Computed values

Within r2SCAN with half a core hole, an O atom (neighbours In at 2.06 Å (which has 4 O), Ga at 2.14 Å (5 O), In at 2.19 Å (5 O), Zn at 2.28 Å (5 O); 2.59 Å from the defect) at an O vacancy (charge +2; the missing O was bonded to 3 In and 1 Ga; nearest metals In at 2.2 Å, In at 2.4 Å, Ga at 2.6 Å, In at 2.8 Å and In at 3.8 Å) in amorphous mixed oxide of indium, gallium and zinc in the atomic proportions 4:1:1 (1 eV broadening, energy scale calibrated to ZnO's measured peak) (remark: not checked against measurements; a learned potential made the glass) is found to have a X-ray absorption cross-section σ at O K-edge peak 1 of 4 of 0.85 Mb, an O K-edge absorption cross section at the 2nd of 4 peaks of 0.85 Mb, an O K-edge absorption cross section at the 3rd of 4 peaks of 0.89 Mb and a peak absorption cross section σ_peak at the oxygen K edge (4th peak out of 4) of 0.50 Mb.
antipolar orthorhombic HfO₂ (Pbca) with 6.25 cat.% Gd, 6.25 cat.% Sc and charge-compensating oxygen vacancies (3.12% of O sites) (stress-free, one quasi-random Hf28Gd2Sc2O62 cell) was studied in PBEsol (remark: not checked against measurements), where its shortest pseudocubic lattice parameter equals 5.026 Å, its second-longest pseudocubic lattice parameter equals 5.095 Å and its largest of the three pseudocubic cell lengths equals 5.221 Å.
Within r2SCAN+rVV10, RuO₄(ads) on surface-fluorinated α-phase Al₂O₃(0001) with 15.3 bridging F per 100 Å² (coverage 0.73 per nm², intact) (remark: not checked against measurements) is found to have a ΔE_ads (negative means binding) of -0.32 eV.
Within LDA, an anti-aligned ZrSe₂ bilayer in the AbC AcB registry (under a vertical pressure of 8 GPa, sites lettered from the bottom, anions in capitals) (remark: not checked against measurements) is found to have an interlayer spacing d (between the facing atomic planes) of 2.465 Å, a ΔV (top vacuum − bottom vacuum) of 108.4 mV, an interlayer C-mode frequency (rigid-layer approximation) of 28.2 cm^-1, a rigid-layer compressional mode frequency of 69.4 cm^-1 and an electrostatic potential offset Δφ of the upper layer relative to the lower (averaged over atomic positions) of 76.6 mV.
Within r2SCAN+rVV10, one yttrium atom on free-standing graphene with a six-atom hole (one ring) whose 6 rim atoms are replaced by nitrogen (where it lands, in a periodic sheet of 66 atoms) is found to have a WF, atom side of 3.86 eV.
Within PBE0-D3(BJ), the gas-phase reaction Co(OAc)3 → Co(OAc)2 + OAc is found to have an interatomic distance from cobalt to the oxygen atom of the leaving ligand in the reactant of 1.908 Å, a sum of Wiberg-Mayer bond orders to the leaving ligand of 0.81, a total Bader charge of the departing ligand in the reactant complex of -0.50 e and an electronic dissociation energy to unrelaxed fragments of 289 kJ mol⁻¹.
Within r2SCAN+rVV10, ZrO₂ in the polar orthorhombic Pca2_1 structure with La replacing 6.25% and Ti replacing 3.12% of the cations, charge-balanced by vacancies on 1.56% of the O sites (stress-free, one quasi-random Zr29La2TiO63 cell) is found to have an average transverse effective charge Z*T of La of 4.33 e, an average transverse effective charge Z*T of Zr of 5.36 e, an average transverse effective charge Z*T of Ti of 5.24 e and an average transverse effective charge Z*T of O of -2.69 e.
Mo(CO)6 adsorbed on a full inhibitor layer of CF3COOH (bound by CF3COOH → C2OF3* + O* + ½ H2; 3.9 per nm²), less one molecule per cell, on clean Mo(110) (1.54 nm² cell) was studied in transition-state theory on rev-vdW-DF2//r2SCAN+rVV10 (remark: not checked against measurements; with estimated vibrations), where its Arrhenius activation energy Ea,des for desorption of the intact molecule, T = 250 °C equals 0.47 eV, its base-10 logarithm of the rate constant for desorption of the intact molecule in s⁻¹ at 150 °C equals 10.8, its base-10 logarithm of the rate constant for desorption of the intact molecule in s⁻¹ at 250 °C equals 11.9 and its base-10 logarithm of the rate constant for desorption of the intact molecule in s⁻¹ at 350 °C equals 12.6.
Within transition-state theory on r2SCAN+rVV10, the reaction Si-H + HF → Si-F + H2 of one molecule with one Si-H bond in a-SiC:H with 42 at.% H (modeled as Si₄₀C₄₄H₆₀) (at one 1.49 Å bond picked for a low transition state, with the attacked Si bonded to H at 1.49, C at 1.86, C at 1.90 and C at 1.92 Å, and the leaving H to 1 Si) (remark: not checked against measurements; the glass is a bond-switching model; no tunnelling or back reaction) is found to have a log10 of the pre-exponential factor in s⁻¹ at 25 °C, including the zero-point contribution of 13.3, a log₁₀ k (k in s⁻¹, from the reactant complex, 400 °C) of 3.8, a log₁₀ k_eff (effective rate per bond in s⁻¹, equilibrium with 1 bar gas, 400 °C) of 0.4, a log10 of the pre-exponential factor in s⁻¹ at 400 °C, including the zero-point contribution of 12.6, a log₁₀ k (k in s⁻¹, from the reactant complex, 900 °C) of 7.3 and a log₁₀ k_eff (effective rate per bond in s⁻¹, equilibrium with 1 bar gas, 900 °C) of 2.8.
CH₂CC* dissociation into CH₂C* and C* on the Al-terminated Al₃Ti(110) surface was studied in r2SCAN+rVV10//rev-vdW-DF2 (remark: not checked against measurements), where its reaction energy relative to isolated adsorbed species, without coadsorbate interactions equals 0.52 eV.
Within r2SCAN+rVV10, non-polar orthorhombic (Pbcn) HfO2 with Zr on 50% of the cation sites (stress-free, one quasi-random Hf16Zr16O64 cell) is found to have a shortest pseudocubic lattice parameter of 4.951 Å, a second-longest pseudocubic lattice parameter of 5.205 Å and a largest of the three pseudocubic cell lengths of 5.695 Å.
the gas-phase reaction Cu(dmap) → Cu + dmap (dmap: 1-dimethylamino-2-propoxo) was studied in ωB97M(2)//PBE0-D3(BJ) (remark: not checked against measurements), where its bond dissociation enthalpy at 298 K equals 325.7 kJ mol⁻¹.
HBr-mediated Ge–S bond scission in the GeS₂ model cluster GeH₂(OH)-SGeH₃ in water (3 further explicit waters, etchant at 1 mol/L, its parts already together, direct path with no adduct) was studied in LC-ωPBE-D3(BJ)/SMD//B3LYP-D4 (remark: this method missed its lab check; the change with temperature is unreliable), where its log10(k_Eyring/s⁻¹) per bond at 80 °C with 1 mol/L pre-associated etchant equals 0.8.
Within ωB97X-D3(BJ), gaseous VO2F⁺ (doublet, cation of: fluorodioxovanadium) is found to have a shortest centre–ligand V–O bond distance of 1.534 Å, a maximum V–O distance (central atom to ligand) of 1.680 Å, a V–F separation of 1.684 Å, a smallest F–V–O bond angle of 112 deg, a maximum bond angle θ(F-V-O) of 114 deg and an oxygen–vanadium–oxygen angle of 99 deg.
A Zn atom (bonded to 5 O; to 4 O without the defect; 2.05 Å from the defect) at an O vacancy holding one H (charge -1; as H on metal; the missing O was bonded to 1 Ga and 3 Zn; nearest metals Ga at 1.7 Å, Zn at 2.0 Å, Zn at 2.5 Å, Zn at 2.6 Å and Zn at 3.3 Å) in amorphous mixed oxide of indium, gallium and zinc in the atomic proportions 1:1:4 was studied in HSE06 on r2SCAN geometries (remark: such values missed their lab check; a learned potential made the glass; it may ionize in a larger cell; metals trap two of the electrons, and in HSE06 such forms are almost never as stable as charge +1; includes a lasting rearrangement of the glass), where its nuclear quadrupole coupling constant C_Q of ⁶⁷Zn equals 16.7 MHz.
Within HSE06, an O monovacancy (V_O) in baddeleyite-type hafnium dioxide (on the O site with 4 Hf neighbours at a mean 2.20 Å, net spin 0 μB at charge 0 and 1 μB at charge -1) (remark: from an extrapolated curve; such values missed their lab check) is found to have a lattice relaxation energy in charge state -1, starting from the relaxed structure of charge state 0 of 0.71 eV and a HR factor, q = -1, starting at the q = 0 geometry of 19.